rVV10 gives a neutral Se monovacancy in 2H-WSe2 (supercell of 24 atoms, under tungsten-rich conditions) a formation energy of 2.21 eV. DFT (PBEsol) gives a neutral F monovacancy in lithium fluoride LiF (supercell of 54 atoms, under lithium-rich conditions) a formation energy of 1.09 eV. EAM (force field) predicts that a neutral Au vacancy in Au [Fm-3m] (27-atom cell, from the pure elements) has a formation energy of 1.07 eV. In experiments on Au (fcc, Fm-3m), the vacancy formation energy is 0.94 eV (dilatometry and X-ray lattice expansion). DFT (PBEsol) predicts that a neutral Ga vacancy in Li4Au2GaAs [R3m] (32-atom cell, from the pure elements) has a formation energy of 1.54 eV.